Task: estimate the PBEsol result for the (1 0 0) facet of Sn2Rh2Ce in P4/nmm (6.6 Å slab).
Answer: mean nearest-neighbor separation 2.628 angstrom, slab thickness between the outermost nuclei 4.872 angstrom and minimum nearest-neighbour distance 2.529 angstrom

Task: estimate the r2SCAN result for the (100) surface of LaIr2Ge2 in P4/nmm (8.5 Å film).
Answer: mean nearest-neighbor separation 2.585 angstrom, slab thickness between the outermost nuclei 6.724 angstrom and minimum nearest-neighbour distance 2.421 angstrom

Task: estimate the r2SCAN result for the (010) surface of Cd2Hg3STe4 in Cm (6.8 Å film).
Answer: mean nearest-neighbor separation 2.689 angstrom, slab thickness between the outermost nuclei 5.115 angstrom and minimum nearest-neighbour distance 2.486 angstrom

Q: What does r2SCAN+D3(BJ) give for a nanosheet of Bi2BaF12 in P-1 (2 layers thick)?
A: The mean nearest-neighbor separation is 2.054 angstrom, the thickness excluding van der Waals radii is 17.10 angstrom and the average interlayer distance d is 8.889 angstrom.

Q: What does HSE06 give for the (010) surface of Rb2AgCl7 in C2/m (10.3 Å film)?
A: The mean nearest-neighbor separation is 2.501 angstrom, the slab thickness between the outermost nuclei is 10.30 angstrom and the minimum nearest-neighbour distance is 2.277 angstrom.

Q: What does r2SCAN give for the (100) surface of Sc5GeTe4 in I4/m (18.2 Å film)?
A: The mean nearest-neighbor separation is 2.759 angstrom, the slab thickness between the outermost nuclei is 17.98 angstrom and the minimum nearest-neighbour distance is 2.622 angstrom.

Q: What does PBEsol give for a (110) thin film of InPd2Zr (thickness ~7 Å, Pb replacing the outermost In atoms)?
A: The mean nearest-neighbor separation is 2.756 angstrom, the thickness excluding van der Waals radii is 5.265 angstrom and the d_NN between a substituted site and the rest of the film is 2.961 angstrom.

Q: What does PBEsol give for the (0 1 0) facet of FeTiSi in Pnma (5.8 Å slab)?
A: The mean nearest-neighbor separation is 2.291 angstrom, the slab thickness between the outermost nuclei is 4.159 angstrom and the minimum nearest-neighbour distance is 2.231 angstrom.

Q: What does r2SCAN give for the (0 0 1) facet of GaNiYb in Pnma (7.3 Å slab)?
A: The mean nearest-neighbor separation is 2.540 angstrom, the slab thickness between the outermost nuclei is 6.395 angstrom and the minimum nearest-neighbour distance is 2.370 angstrom.

Task: estimate the r2SCAN result for the (11-20) facet of AuMg2Ba in R3m (7.2 Å slab).
Answer: mean nearest-neighbor separation 2.892 angstrom, slab thickness between the outermost nuclei 6.022 angstrom and minimum nearest-neighbour distance 2.694 angstrom

Task: estimate the r2SCAN+D3(BJ) result for a nanosheet of BiBr3 (bismuth tribromide) in P2_1/c (1L).
Answer: mean nearest-neighbor separation 2.879 angstrom, thickness excluding van der Waals radii 3.333 angstrom, lattice constant a 7.176 angstrom and lattice parameter b 12.43 angstrom

Task: estimate the PBEsol result for a (100) thin film of In2AuPd2 (film thickness ~11 Å, plane indexed on the ordered lattice, Cu replacing the outermost In atoms).
Answer: mean nearest-neighbor separation 2.657 angstrom, thickness excluding van der Waals radii 9.818 angstrom and d_NN between a substituted site and the rest of the film 2.574 angstrom

Task: estimate the r2SCAN result for the (110) surface of HfIrCuAl in F-43m (8.8 Å film).
Answer: mean nearest-neighbor separation 2.611 angstrom, slab thickness between the outermost nuclei 6.845 angstrom and minimum nearest-neighbour distance 2.557 angstrom

Q: What does r2SCAN give for the (1 1 0) facet of GaAu3Mg4 in P4/mmm (4.6 Å slab)?
A: The mean nearest-neighbor separation is 2.775 angstrom, the slab thickness between the outermost nuclei is 2.623 angstrom and the minimum nearest-neighbour distance is 2.760 angstrom.

Q: What does r2SCAN give for the (010) surface of Hg3STe2 in Imm2 (6.7 Å film)?
A: The mean nearest-neighbor separation is 2.652 angstrom, the slab thickness between the outermost nuclei is 4.904 angstrom and the minimum nearest-neighbour distance is 2.537 angstrom.

Task: estimate the HSE06 result for the (100) surface of Ba2CaB2S6 in C2/m (14.9 Å film).
Answer: mean nearest-neighbor separation 2.151 angstrom, slab thickness between the outermost nuclei 14.81 angstrom and minimum nearest-neighbour distance 1.767 angstrom